Computed values

With r²SCAN, we obtain for AuCuCa₂As₂ (No. 187) a DOS at EF of 0.022 per eV per atom.
With r²SCAN, we obtain for GaRuZrSc (No. 99) a scandium 3d occupation number per atom of 1.8, an EF-referenced center of mass of the occupied Sc 3d partial DOS of -2.34 eV, a zirconium 4d occupation number per atom of 3.0, an EF-referenced center of mass of the occupied Zr 4d partial DOS of -2.49 eV, a ruthenium 4d occupation number per atom of 7.4 and an EF-referenced center of mass of the occupied Ru 4d partial DOS of -2.66 eV.